Simulation summary

r²SCAN+rVV10 run on MFM capacitor of tetragonal (P4mm) PbZr0.5Ti0.5O3 (001) with its Ir-terminated IrAl(001) top and bottom electrodes shorted, 17 cation planes thick, ending in PbO, ordered alloy, CsCl-type IrAl strained to fit the film, abrupt single-domain model, planes counted from the interface that the polarization points away from (remark: not checked against measurements; the electrode is strained by up to 5.7%) finished: DOS at the Fermi level in cation layer 7 = 3e-05 per eV per cation, DOS at the Fermi level in cation layer 8 = 1e-06 per eV per cation, DOS at the Fermi level in cation layer 9 = 2.5e-06 per eV per cation, DOS at the Fermi level in cation layer 10 = 1.4e-06 per eV per cation, DOS at the Fermi level in cation layer 11 = 9.2e-07 per eV per cation, DOS at the Fermi level in cation layer 12 = 2.5e-05 per eV per cation
r²SCAN+rVV10 run on wurtzite AlN(0001) film sandwiched between two W(110) electrodes under short-circuit boundary conditions, 8 cation planes thick, bcc W strained to fit the film, abrupt single-domain model, polarized from bottom to top, with one N vacancy in the layer of cation plane 6 from the bottom, one per 42 Å², neutral cell, planes counted from the interface that the polarization points away from (remark: not checked against measurements) finished: DOS at the Fermi level in cation layer 7 = 0.0044 per eV per cation, DOS at the Fermi level in cation layer 8 = 0.020 per eV per cation